First-principles data

Within r²SCAN, an O atom (bonded to 1 In and 3 Zn; 3.51 Å from the defect) at an O vacancy (charge +2; the missing O was bonded to 2 In and 2 Zn; nearest metals Zn at 2.1 Å, In at 2.4 Å, Zn at 2.5 Å, In at 2.7 Å and In at 3.2 Å) in amorphous In-Zn mixed oxide with a molar In-to-Zn ratio of 2:1 (remark: such values missed their lab check; a learned potential made the glass; the sign means little, as η is near 1) is found to have a nuclear quadrupole coupling constant C_Q of ¹⁷O of -2.27 MHz and a quadrupole asymmetry parameter η of 0.90.
the reaction Ta(CH3O)4(NH3)* → Ta(CH3O)4(NH2)* + H* on N-terminated ε-TaN(10-11) was studied in r2SCAN+rVV10//rev-vdW-DF2 (remark: the same calculation in rev-vdW-DF2 missed its lab check), where its activation energy from the adsorbed reactant equals 0.99 eV.
A surface Mo atom (bonded to 10 Mo, and to Cl of the adsorbate; level with the adsorbate-free surface's top heavy atom; one of 10 alike) beside reacted WCl6 (split into Cl2W (on Mo) and 4 × Cl (on Mo)) on bare Mo(110) surface (coverage 0.89 per nm²) was studied in RPBE ΔSCF on r2SCAN+rVV10 geometries (remark: its lab check passed, but had no case like this; other products may be lower), where its BE(Mo 3d5/2) relative to the Fermi edge with single-line experimental calibration equals 227.74 eV and its Mo 3d5/2 binding energy shift relative to the substrate peak equals -0.16 eV.
the dissociation of adsorbed O2 into 2 O adatoms on Rh(211) at an acetylacetonate coverage of 1.7 nm⁻² (1.78 nm² cell, acac: acetylacetonate) was studied in RPBE//rev-vdW-DF2 (remark: the clean surface's value is doubtful; the clean surface's cell may differ in width), where its transition-state energy relative to that on the clean surface, both referenced to the gas phase equals -0.05 eV.
Within r²SCAN, InGaZnO4 (R3m) with As on 11.1% of the Zn sites (1.4×10²¹ cm⁻³) (crystal with Ga and Zn in separate layers, periodic array of neutral dopants, at the undoped r2SCAN lattice, site symmetry 1, no spin-orbit coupling) (remark: the same calculation in HSE06 missed its lab check; another form is close in energy, and other methods may prefer it) is found to have a calculated change in E_g on adding as many electrons to the undoped host in jellium of -0.002 eV, a blue shift of the absorption edge of the undoped host at the same electron concentration in jellium of 1.354 eV, a m*_opt (undoped host + jellium, same electron concentration) of 0.465 m0 and an unscreened plasma frequency of the undoped host with the same number of electrons in a jellium background of 2.01 eV.
Within r2SCAN+rVV10, Al/W-codoped HfO2 in the antipolar Pbca phase, 6.25 cation% Al and 3.12 cation% W (stress-free, one quasi-random Hf29Al2WO64 cell) is found to have an ECN(Al) of 5.4, an average bond length l_av of Al of 1.963 Å, an ECN(Hf) of 6.8, an average bond length l_av of Hf of 2.130 Å, an ECN(W) of 6.5 and an average bond length l_av of W of 1.970 Å.
the gas-phase reaction LaCp2(NEtMe) → LaCp2 + NEtMe was studied in a collision-limit estimate on CCSD(T)//PBE0-D3(BJ) (remark: not checked against measurements; a large T1 diagnostic), where its upper bound on log10(k∞/s⁻¹) at 200 °C equals -17.9, its upper bound on log10(k∞/s⁻¹) at 300 °C equals -11.2 and its upper bound on log10(k∞/s⁻¹) at 400 °C equals -6.5.
Within PBE0-D3(BJ)//ωB97X-D3(BJ), the gas-phase ion-pair formation e⁻ + Rh(NMe2)2 → Rh(NMe2)⁻ + NMe2⁺ (rearranged) + e⁻ (remark: not checked against measurements) is found to have a thermochemical threshold at 0 K of 7.84 eV.
Within rev-vdW-DF2//r2SCAN+rVV10, the etch reaction HfF4(s) + 2 THF(g) → HfF4(THF)2(g) of bulk crystalline HfF4 (C2/c) (remark: only r2SCAN+rVV10 has a lab check's verdict) is found to have an energy of the overall reaction per atom removed of 0.25 eV.
Within B3LYP-D4/C-PCM, the first transition state in the aqueous oxidation of the Si-H bond of Si(SiH3)(OH)2-H (a cluster model of silicon) by H2O2 with HCl (3 further explicit waters, etchant at 1 mol/L, its parts already together, multistep oxidation; at this point: Si-O forms and 2 H transfers) is found to have a distance between the central Si and the leaving H of 1.476 Å, a magnitude of the imaginary wavenumber of 470 cm^-1, an internuclear distance of the nascent Si–O bond of 1.911 Å and a bond angle between the attacking and departing groups of 85 °.
A loss peak (mostly the Si-O stretch of O bonded to Ge and Si; the higher in wavenumber of 2 such) in the infrared difference spectrum (after less before, reacting groups only, field normal to the surface, 20 cm-1 line width) of the step Ge-O-H* + HfCl4 → Ge-O-HfCl3* + HCl (earlier: GeCl4 binds at O-H and loses Cl as HCl, then H2O replaces the grafted group's Cl with OH, releasing HCl (three times)) on α-cristobalite SiO2(101) with 4.9 single silanols per nm² (1.6 nm² cell) was studied in r2SCAN+rVV10 (remark: such values missed their lab check in r2SCAN+rVV10; the product may have lower forms), where its harmonic wavenumber equals 1139 cm^-1.
The band of the symmetric W-Cl stretch of Cl bonded to Ir and W (one mode per cell) at the reacting site after the step WCl5 → WCl4* + Cl* on pristine Ir(111) (1.0 nm² cell) was studied in rev-vdW-DF2 (remark: such values missed their lab check in r2SCAN+rVV10; the product may have lower forms), where its harmonic wavenumber equals 304 cm^-1.
polar orthorhombic HfO2 (space group 29) with cation-site Sc at 6.25% and compensating O vacancies on 1.56% of the O sublattice ((111) film at +1% biaxial strain, one quasi-random Hf30Sc2O63 cell, uniform polarization reversal through the tetragonal structure) was studied in LDA (remark: the same calculation in r2SCAN+rVV10 missed its lab check; the tetragonal structure is distorted; real films switch at far lower fields), where its theoretical intrinsic coercivity from the steepest slope of the polarization-reversal path, forward equals 14.5 MV/cm and its homogeneous-switching coercive field from the path's steepest slope, backward equals 14.0 MV/cm.
As on O's site in bixbyite In2O3 (Ia-3) (charge +2, spin 1/2, about C1 symmetry, nucleus: In with 5 O at 2.08 to 2.22 Å and 1 As at 2.70 Å, 2.7 Å from the atom with the most spin) was studied in PBEsol on HSE06 geometries (remark: this charge is never the stable one), where its C_Q(¹¹⁵In) equals 134 MHz and its N↑ − N↓ in the atom's Voronoi cell equals 0.028 electrons.
the reaction Al(Me-amd)I2* → AlI2* + Me-amd* on Al-terminated NiAl(100) (Me-amd: N,N'-dimethylacetamidinate) was studied in harmonic transition-state theory on r2SCAN+rVV10//rev-vdW-DF2 (remark: the same calculation in rev-vdW-DF2 missed its lab check on barriers; the surface itself rearranges; only an estimate, as no saddle converged; further bonds break past the saddle), where its reactive sticking coefficient at 300 °C (log10) equals 0.0.
Within HSE06, a C-on-O substitution complexed with a Ta-on-Zr substitution (C_O–Ta_Zr) in monoclinic zirconium oxide (P21/c, no. 14) (charge 0, spin 1/2, on the O site with 4 Zr at a mean 2.21 Å, about C1 symmetry, nucleus: O with 4 Zr at 2.15 to 2.27 Å, 2.76 Å from the atom with the most spin) (remark: this charge is never the stable one) is found to have a p-projected spin magnetization within the atom's PAW sphere of 0.014 electrons.
An In atom (bonded to 6 O; 3.99 Å from the defect) at interstitial H (charge -1; as H on metal; nearest metals In at 1.8 Å, In at 1.9 Å, In at 3.0 Å, In at 3.5 Å and Zn at 3.6 Å) in amorphous In-Zn mixed oxide with a molar In-to-Zn ratio of 5:1 was studied in HSE06 on r2SCAN geometries (remark: such values missed their lab check, which had only other elements; a learned potential made the glass; usually not the lowest form at this charge), where its ¹¹⁵In NQCC (C_Q) equals 181 MHz.
Within rev-vdW-DF2, the band of the antisymmetric N-C stretch of CH3 bonded to N (3 modes per cell) at the reacting site after the step O-H* + Hf(NMe2)4 → O-Hf(NMe2)3* + HNMe2 on germanium (100)-(2×1) surface with one OH group and one hydrogen atom per dimer and the groups lined up on one side of the row (1.3 nm² cell) (remark: not checked against measurements; the product may have lower forms) is found to have an IR band intensity per simulation cell (electric field along the surface normal) of 53 km/mol.
A Zn atom (bonded to 4 O; 1.83 Å from the defect) at an O vacancy (charge +2; the missing O was bonded to 2 Ga and 1 Zn; nearest metals Zn at 1.8 Å, Ga at 2.0 Å, Ga at 2.4 Å, Ga at 3.0 Å and Zn at 3.2 Å) in amorphous Ga-Zn mixed oxide with a molar Ga-to-Zn ratio of 1:1 was studied in r²SCAN (remark: such values missed their lab check; a learned potential made the glass), where its ⁶⁷Zn NMR quadrupolar coupling parameter C_Q equals 33.5 MHz and its quadrupole asymmetry parameter η equals 0.45.
Within ωB97M-V/C-PCM//B3LYP-D4, the hafnium silicate model compound SiF3-OHf(OH)3 undergoing Si–O cleavage by HF combined with H3O⁺ in aqueous medium (3 further explicit waters, etchant at 1 mol/L, its parts already together, associative path) (remark: this method missed its lab check; includes the metal's uptake of water; the metal may hold too few waters; forms with a further bridge, which can be much lower, were left out) is found to have a relative Gibbs energy of intermediate 3 (adduct, 25 °C, separated reactants = 0) of -87.8 kJ/mol, a free energy of the fourth transition state (Si–O bond breaking with hydrogen transfer) with respect to the isolated reactants at 25 °C of -63.5 kJ/mol and a ΔG_PC relative to isolated reactants (T = 25 °C) of -78.8 kJ/mol.
Within r2SCAN+rVV10//rev-vdW-DF2, the reaction SiBr3CH3* → SiBr2CH3* + Br* on Si/Ti-terminated C54-TiSi2(131) (axes a < b < c) (remark: the same calculation in rev-vdW-DF2 missed its lab check) is found to have an activation energy from the adsorbed reactant of 0.15 eV and an apparent activation energy relative to the gas-phase reactant of -1.03 eV.
Within rev-vdW-DF2, bulk solid Dy(C5H5)2Cl (chain structure, space group P212121, 4 formula units per primitive cell) is found to have a D_calc of 2.246 g/cm3, a length of the shortest crystallographic axis of 6.755 Å, a median of the three unit-cell edge lengths of 8.332 Å, a largest unit cell dimension of 17.241 Å and a frequency of the lowest optical mode at the Γ point of 26 cm^-1.
Within r2SCAN+rVV10, the band of the C-C stretch of CH bonded to two C (mixed with the bend of CH bonded to two C; the 3rd highest in wavenumber of 3 such; one mode per cell) at the reacting site after the step Si-H* + CoCp2 → Si-C5H5* + CoH(C5H5) on H-terminated Si(100)-(2×1) (one H per dimer atom) (1.2 nm² cell) (remark: the product may have lower forms) is found to have a harmonic wavenumber of 1049 cm^-1.
Within ωB97M-V/SMD//B3LYP-D4, Ti–N bond breaking by HF2⁻(aq) in the Ti(OH)3-NHTi(OH)3 cluster model of an oxidized Ti nitride surface (3 further explicit waters, etchant at 1 mol/L, a path on which the metal first binds the new group) (remark: this method missed its lab check; includes the metal's uptake of water; the metal may hold too few waters; forms with a further bridge, which can be much lower, were left out) is found to have a ΔG_PC relative to isolated reactants (T = 25 °C) of -141.7 kJ/mol.